With r2SCAN+U, we obtain for wolframite-type WFeO4 a density of 7.46 g/cm³ and an energy above competing phases of -78 meV/atom. As measured, WFeO4 (P2/c) has a density of 7.51 g/cm³ (ferberite, 298 K). Calculations on rhombohedral Mn3Mg8O11 (space group No. 166) with Boltzmann equation in r2SCAN+U yield a mean width of the phonons, as a share of their frequency, at 300 K by the Boltzmann equation in r2SCAN+U of 1.53 %. With r2SCAN, we obtain for tetragonal SrNa8 (space group No. 139) a phonon-limited resistivity at 300 K along the best direction of 6.78 μΩ cm. Calculations on the (102) facet of tetragonal BeZn3O4 (space group No. 121) with r2SCAN yield a surface energy of 1.20 J/m². With r2SCAN, we obtain for tetragonal CuPdHf (space group No. 107) a root-mean-square Fermi velocity of 5.79 10⁵ m/s, a plasma frequency along a of 4.70 eV, a plasma frequency along b of 4.70 eV and a plasma frequency along c of 3.94 eV. Calculations on In2AlN3 (space group Cmc21) (gap: G0W0, wavelength: 589, thickness: 500) with an independent-particle absorption spectrum (r2SCAN, shifted to G0W0's gap) yield a computed height of the onset of absorption above the band gap of 0.02 eV, a refractive index at 589 nm of 2.51 and a birefringence at 589 nm of 0.002. With AMSET without the carriers' screening of phonons (r2SCAN's bands fitted to HSE06's, with spin-orbit coupling), we obtain for orthorhombic Mg7SiN6 (space group No. 72) a mobility of holes at 900 K by AMSET of 1 cm²/(V s), a peak power factor with holes at 900 K by AMSET of 2.3 μW/(cm K²), a Seebeck coefficient with 10¹⁹ holes per cm³ at 900 K by AMSET of 516 μV/K, a peak figure of merit with holes at 900 K for an assumed lattice of 0.18, a mobility of holes at 900 K by AMSET along the second-best axis of 1 cm²/(V s) and a rate at which polar phonons scatter holes in the pure crystal at 900 K of 505.1 per ps. With HSE06, on the structure from r2SCAN+U, of the electrons alone, at long wavelengths, we obtain for Ni2Mn3O8 (space group Pmn21) a refractive index of 2.479 and a birefringence of 0.398. With r2SCAN, harmonic, we obtain for orthorhombic Ga6Ra5O14 (space group No. 36) a lowest optical phonon at Γ (negative if imaginary) by r2SCAN of -7 cm⁻¹, a highest phonon at Γ without the LO shift by r2SCAN of 739 cm⁻¹, a lowest phonon among the waves that double the cell (negative if imaginary) by r2SCAN of 4 cm⁻¹ and a top of the phonon spectrum by r2SCAN of 745 cm⁻¹. Calculations on orthorhombic CuSc2Si3 (space group No. 69) with isotropic Eliashberg theory in r2SCAN yield a superconducting temperature by isotropic Eliashberg theory in r2SCAN, with any correction for spin-orbit coupling of 0.0 K. Calculations on monoclinic SnZrO4 (space group No. 13) (temperature: 300) with Boltzmann equation in r2SCAN yield a mean lattice thermal conductivity at 300 K by the Boltzmann equation in r2SCAN of 12.48 W/(m K), a lattice thermal conductivity in its worst direction at 300 K by the Boltzmann equation in r2SCAN of 10.37 W/(m K), a ratio of the best direction's lattice thermal conductivity to the worst's at 300 K by the Boltzmann equation in r2SCAN of 1.36, a mean width of the phonons, as a share of their frequency, in r2SCAN at 300 K of 1.3 % and a share of the lattice thermal conductivity that is tunnelling between modes in r2SCAN at 300 K of 3.06 %. Calculations on Ba2Sc2O5 (space group Pbam) with r2SCAN yield a computed band gap of 3.14 eV. With r2SCAN, we obtain for the (211) facet of tetragonal GaNb5Sb2 (space group No. 140) a work function of 3.84 eV. Calculations on Dy2TeS2 (space group Immm) with HSE06 yield a density of 5.70 g/cm³ and an energy above competing phases of 1 meV/atom. With r2SCAN, we obtain for tetragonal ZnWTi (space group No. 129) a formation energy of -0.06 eV per atom. Calculations on the (101) surface of MnCo2Al4 (space group P4/mmm) with r2SCAN yield a surface energy of 1.94 J/m².